Calculated properties

* O vacancy with one H inside, in amorphous InZnO (cation ratio In:Zn = 1:2): DD-PBE0 (remark: a learned potential made the glass; not checked against measurements; leaves out levels buried in the valence band; some of its traps are shallow in r2SCAN, and may ionise in a larger cell) standard deviation over sites of the filled Kohn-Sham defect level (charge -1) 0.40 eV
* O vacancy with one H inside, in amorphous InGaO (cation ratio In:Ga = 1:5): HISS (remark: a learned potential made the glass; not checked against measurements; leaves out levels buried in the valence band; some of its traps are shallow in r2SCAN, and may ionise in a larger cell) standard deviation over sites of the filled Kohn-Sham defect level (charge -1) 0.47 eV
* oxygen vacancy (V_O) in amorphous indium gallium zinc oxide with In:Ga:Zn = 1:1:2: HSE06 (relaxed in HSE06) (remark: a learned potential made the glass; probably too shallow; leaves out levels buried in the valence band; some of its traps are shallow in r2SCAN, and may ionise in a larger cell) standard deviation over sites of the filled Kohn-Sham defect level (charge 0) 0.31 eV
* interstitial H in amorphous InGaZnO4 (cooled at 270 K/ps): DD-PBE0 (remark: a learned potential made the glass; not checked against measurements; leaves out levels buried in the valence band; some of its traps are shallow in r2SCAN, and may ionise in a larger cell) standard deviation over sites of the filled Kohn-Sham defect level (charge -1, as a hydroxyl beside two trapped electrons) 0.47 eV
* interstitial H in a non-crystalline In-Ga-Zn mixed oxide (In:Ga:Zn = 2:1:3 by moles of metal): DD-PBE0 (remark: a learned potential made the glass; not checked against measurements; leaves out levels buried in the valence band; some of its traps are shallow in r2SCAN, and may ionise in a larger cell) standard deviation over sites of the filled Kohn-Sham defect level (charge -1, as a hydroxyl beside two trapped electrons) 0.48 eV
* interstitial H in a non-crystalline In-Ga-Zn mixed oxide (In:Ga:Zn = 1:3:6 by moles of metal): HSE06 (relaxed in HSE06) (remark: a learned potential made the glass; not checked against measurements; leaves out levels buried in the valence band; some of its traps are shallow in r2SCAN, and may ionise in a larger cell) standard deviation over sites of the filled Kohn-Sham defect level (charge -1, as a hydroxyl beside two trapped electrons) 0.38 eV
* interstitial H in a non-crystalline In-Ga-Zn mixed oxide (In:Ga:Zn = 1:1:4 by moles of metal): DD-PBE0 (remark: a learned potential made the glass; not checked against measurements; leaves out levels buried in the valence band; some of its traps are shallow in r2SCAN, and may ionise in a larger cell) standard deviation over sites of the filled Kohn-Sham defect level (charge -1, as a hydroxyl beside two trapped electrons) 0.53 eV
* O vacancy with one H inside, in amorphous InZnO (cation ratio In:Zn = 1:3): DD-PBE0 (remark: a learned potential made the glass; not checked against measurements; leaves out levels buried in the valence band; some of its traps are shallow in r2SCAN, and may ionise in a larger cell) standard deviation over sites of the filled Kohn-Sham defect level (charge -1) 0.28 eV
* O vacancy with one H inside, in amorphous InZnO (cation ratio In:Zn = 5:1): r²SCAN (remark: a learned potential made the glass; not checked against measurements; leaves out levels buried in the valence band; some of its traps are shallow in r2SCAN, and may ionise in a larger cell) standard deviation over sites of the filled Kohn-Sham defect level (charge -1) 0.24 eV
* oxygen vacancy (V_O) in amorphous indium gallium zinc oxide with In:Ga:Zn = 4:1:1: HISS (remark: a learned potential made the glass; leaves out levels buried in the valence band; some of its traps are shallow in r2SCAN, and may ionise in a larger cell) standard deviation over sites of the filled Kohn-Sham defect level (charge 0) 0.46 eV
* oxygen vacancy in amorphous indium–zinc oxide (In:Zn atomic ratio 1:1): r²SCAN (remark: a learned potential made the glass; probably too shallow; leaves out levels buried in the valence band; some of its traps are shallow in r2SCAN, and may ionise in a larger cell) standard deviation over sites of the filled Kohn-Sham defect level (charge 0) 0.26 eV
* H_i defect in amorphous In-Ga oxide, cation ratio In:Ga = 2:1: HSE06 (remark: a learned potential made the glass; not checked against measurements; leaves out levels buried in the valence band; some of its traps are shallow in r2SCAN, and may ionise in a larger cell) standard deviation over sites of the filled Kohn-Sham defect level (charge -1, as a hydroxyl beside two trapped electrons) 0.40 eV
* oxygen vacancy (V_O) in amorphous indium gallium zinc oxide with In:Ga:Zn = 2:1:2: DD-PBE0 (remark: a learned potential made the glass; may be too deep; leaves out levels buried in the valence band; some of its traps are shallow in r2SCAN, and may ionise in a larger cell) standard deviation over sites of the filled Kohn-Sham defect level (charge 0) 0.39 eV
* one H trapped in an O vacancy in amorphous In2O3: HSE06 (remark: a learned potential made the glass; not checked against measurements; only 7 of 21 sites gave a value; leaves out levels buried in the valence band; some of its traps are shallow in r2SCAN, and may ionise in a larger cell) standard deviation over sites of the filled Kohn-Sham defect level (charge -1) 0.33 eV
* H_O (one H on an O site) in amorphous In-Ga-Zn oxide with In:Ga:Zn = 4:2:3: r²SCAN (remark: a learned potential made the glass; not checked against measurements; leaves out levels buried in the valence band; some of its traps are shallow in r2SCAN, and may ionise in a larger cell) standard deviation over sites of the filled Kohn-Sham defect level (charge -1) 0.25 eV
* O vacancy with one H inside, in amorphous GaZnO (cation ratio Ga:Zn = 5:1): DD-PBE0 (remark: a learned potential made the glass; not checked against measurements; leaves out levels buried in the valence band) standard deviation over sites of the filled Kohn-Sham defect level (charge -1) 0.33 eV
* H_i defect in amorphous In-Ga oxide, cation ratio In:Ga = 1:1: DD-PBE0 (remark: a learned potential made the glass; not checked against measurements; leaves out levels buried in the valence band; some of its traps are shallow in r2SCAN, and may ionise in a larger cell) standard deviation over sites of the filled Kohn-Sham defect level (charge -1, as a hydroxyl beside two trapped electrons) 0.42 eV
* O vacancy with one H inside, in amorphous GaZnO (cation ratio Ga:Zn = 2:1): r²SCAN (remark: a learned potential made the glass; not checked against measurements; leaves out levels buried in the valence band; some of its traps are shallow in r2SCAN, and may ionise in a larger cell) standard deviation over sites of the filled Kohn-Sham defect level (charge -1) 0.32 eV
* H_i defect in amorphous In-Zn oxide, cation ratio In:Zn = 2:1: HSE06 (relaxed in HSE06) (remark: a learned potential made the glass; not checked against measurements; leaves out levels buried in the valence band; some of its traps are shallow in r2SCAN, and may ionise in a larger cell) standard deviation over sites of the filled Kohn-Sham defect level (charge -1, as a hydroxyl beside two trapped electrons) 0.32 eV
* oxygen vacancy (V_O) in amorphous indium gallium zinc oxide with In:Ga:Zn = 10:1:1: DD-PBE0 (remark: a learned potential made the glass; may be too deep; leaves out levels buried in the valence band; some of its traps are shallow in r2SCAN, and may ionise in a larger cell) standard deviation over sites of the filled Kohn-Sham defect level (charge 0) 0.46 eV